{"compound": "cubic Y2O3", "space_group": "Ia-3", "system": "Al incorporated on the Y sublattice neighboring Ge incorporated on the Y sublattice, charge-state-specific ground-state geometry", "method": "r2SCAN", "remark": "its two charges lie on unlike sites or axes; not checked against measurements", "(1-/1+) charge transition level above the VBM [eV]": 2.84, "pressure coefficient of the (+1/-1) transition level relative to the valence band maximum [meV/GPa]": 50, "pressure coefficient of EC − ε(+1/-1) [meV/GPa]": -23}
{"compound": "MgZnO2", "space_group": "Pmc21", "system": "interstitial Ni, an ordered alloy", "method": "G0W0 from r2SCAN + r2SCAN relaxation energies", "remark": "a lower state may be missing; less sure for a partly filled d or f shell; the host's gap may be too narrow; not converged with the cell's size; not checked against measurements", "(0/1+) charge transition level above the VBM [eV]": 3.82}
{"compound": "ordered Mg0.75Cd0.25Te", "space_group": "P-43m", "system": "Co incorporated on the Cd sublattice, ordered phase of the alloy", "method": "r2SCAN+rVV10 with HSE06 band edges", "remark": "spin-orbit coupling matters here, and is left out; less sure for a partly filled d or f shell; a charge may not be stable; the host's gap may be too narrow; this method missed its lab check", "(0/1+) charge transition level above the VBM [eV]": 0.03, "(0/1+) charge transition level below the CBM [eV]": 2.73}
{"compound": "m-HfO2", "system": "B interstitial", "method": "HSE06", "remark": "a lower state may be missing; the host's gap may be too narrow; this method missed its lab check", "(3-/1-) charge transition level above the VBM [eV]": 4.94, "(3-/1-) charge transition level below the CBM [eV]": 0.79}
{"compound": "rhombohedral NbLiO3", "space_group": "R3c", "system": "Er incorporated on the Li sublattice", "method": "DD-RSH-CAM", "remark": "4f levels left out", "(1+/2+) charge transition level above the VBM [eV]": 5.12, "(1+/2+) charge transition level below the CBM [eV]": 1.07}
{"compound": "2H-MoS2", "space_group": "P63/mmc", "system": "H interstitial, N↑ − N↓ equivalent to 0 μB at q = +1 and 1 μB at q = 0", "method": "HISS", "remark": "this method missed its lab check", "(0/1+) charge transition level above the VBM [eV]": 0.92, "(0/1+) charge transition level below the CBM [eV]": 0.41}
{"compound": "orthorhombic GeSe", "system": "Pt incorporated on the Ge sublattice", "method": "G0W0 from r2SCAN + r2SCAN+rVV10 relaxation energies", "remark": "spin-orbit coupling matters here, and is left out; less sure for a partly filled d or f shell; a charge may not be stable; not converged with the cell's size; not checked against measurements", "(3-/2-) charge transition level above the VBM [eV]": 1.47}
{"compound": "interstitially incorporated Ir in amorphous HfAl2O5", "system": "ground-state site in each structural model, averaged over models", "method": "PBEsol on r2SCAN geometries", "remark": "not checked against measurements; a learned potential made the glass", "(2+/3+) charge transition level above the VBM [eV]": 0.75, "(1+/2+) charge transition level above the VBM [eV]": 1.32, "(1-/1+) charge transition level above the VBM [eV]": 2.76}
{"compound": "4H-SiC", "space_group": "P63mc", "system": "N on C's site next to a vacancy of C, on the hexagonal site of C and the quasi-cubic site of C, net spin 0 μB at charge +3 and 1 μB at charge +2, in a metastable form at charge +2", "method": "HSE06", "remark": "the pair isn't bound at some charges", "(2+/3+) charge transition level above the VBM [eV]": 1.17, "(2+/3+) charge transition level below the CBM [eV]": 1.97}
{"compound": "c-BN", "system": "Pt incorporated on the B sublattice", "method": "r2SCAN with HSE06 band edges", "remark": "not converged with the cell's size; spin-orbit coupling matters here, and is left out; less sure for a partly filled d or f shell; a charge may not be stable; an unsure finite-size correction; the host's gap may be too narrow", "(3-/2-) charge transition level above the VBM [eV]": 5.70, "(3-/2-) charge transition level below the CBM [eV]": 0.09}
{"compound": "α-Al2O3", "space_group": "R-3c", "system": "W interstitial, N↑ − N↓ equivalent to 1 μB at q = +5 and 0 μB at q = +4", "method": "DD-r2SCAN", "remark": "one charge is never the lowest (negative U); the same atoms are lower as another defect; it has rearranged away from the named sites; an unsure charge correction", "(4+/5+) charge transition level above the VBM [eV]": 3.84, "(4+/5+) charge transition level below the CBM [eV]": 6.31}
{"compound": "diamond-cubic Ge", "space_group": "Fd-3m", "system": "Pd on Ge's site, in its lowest form at each charge", "method": "DD-r2SCAN", "remark": "the spin is unsure", "(1-/0) charge transition level above the VBM [eV]": 0.43, "pressure coefficient of the (0/-1) transition level relative to the valence band maximum [meV/GPa]": 7, "pressure coefficient of EC − ε(0/-1) [meV/GPa]": 41}